Computed values

| Formula | System | Method | Remark | Energy of the transition state with respect to the neutral site plus free H$_2$ [eV] |
|---|---|---|---|---|
| regular Si-O bond near the interface of nitrided SiO2 on Si0.75Ge0.25(110) strained to Si | 0.0 Å into the amorphous SiO2 from interface 1, total charge 0, reaction: among the atoms of Si-O + H2, a step that breaks H-H and forms Si-H and O-H | RPBE | one path at one site in one model; a more direct path may be much lower; not checked against measurements | 2.55 |